1. Y₄ON in F222: r²SCAN+rVV10 (remark: doubtful: it includes the strain energy of another functional's geometry) mixing energy relative to Y₂O and Y₂N in the I41/amd structure -11.76 meV per atom